ordered AlSb0.75As0.25 [R-3m, rhombohedral], pressure: 4.5 GPa
functional: DFT-r2SCAN
remark: without LO-TO splitting
ω_max(Γ): 307 cm-1

Rb2LiRhBr6 [P-3m1, trigonal]
functional: SevenNet-0+D3(BJ) (machine-learned potential)
remark: without LO-TO splitting
ω_max(Γ): 227 cm-1

ordered Mg0.5Hg0.5Te [C2/m, monoclinic]
functional: MACE-MPA-0 (machine-learned potential)
remark: without LO-TO splitting
ω_max(Γ): 208 cm-1

gallium monochloride [Cmcm, orthorhombic], +0.8% uniaxial strain parallel to [001]
functional: optB88-vdW
remark: doubtful: the pseudopotential, basis or grid may have caused an error; without LO-TO splitting
ω_max(Γ): 300 cm-1

ordered NaZnP0.5As0.5 [P-6m2, hexagonal]
functional: DFT-PBEsol
remark: without LO-TO splitting
ω_max(Γ): 310 cm-1

YCo2Ag [P4/mmm, tetragonal]
functional: DFT-r2SCAN
remark: doubtful: it relaxed to a cell whose proportions differ from the given one's by over 8%; without LO-TO splitting
ω_max(Γ): 219 cm-1

LaPd2Si [R-3m], on the lattice of LaPd2Ga
functional: DFT-PBEsol
remark: without LO-TO splitting
ω_max(Γ): 259 cm-1

CuSnO3 [Pnma]
functional: DFT-PBEsol
remark: without LO-TO splitting
ω_max(Γ): 649 cm-1

HfCu2 [P6/mmm], +2.25% biaxial strain in the (0001) plane
functional: PET-OMat-S (machine-learned potential)
remark: without LO-TO splitting
ω_max(Γ): 210 cm-1

HgSiSbH [P3m1, trigonal]
functional: rev-vdW-DF2
remark: without LO-TO splitting
ω_max(Γ): 2066 cm-1

VTiSi [P4/nmm, tetragonal]
functional: PET-OMat-S (machine-learned potential)
remark: without LO-TO splitting
ω_max(Γ): 407 cm-1

KLiBe2Sb2 [P-3m1]
functional: DFT-PBEsol
remark: without LO-TO splitting
ω_max(Γ): 469 cm-1

VRh2Ni [P4/mmm, tetragonal]
functional: DFT-HSE06
remark: without LO-TO splitting
ω_max(Γ): 273 cm-1

AlZn2SbSO5 [P1, triclinic]
functional: MACE-MPA-0+D3(BJ) (machine-learned potential)
remark: without LO-TO splitting
ω_max(Γ): 668 cm-1

La2PtAl3 [R-3m, rhombohedral], pressure: 1 GPa
functional: HSEsol
remark: without LO-TO splitting
ω_max(Γ): 323 cm-1

La2B3C [Imm2, orthorhombic]
functional: DFT-PBEsol
remark: without LO-TO splitting
ω_max(Γ): 742 cm-1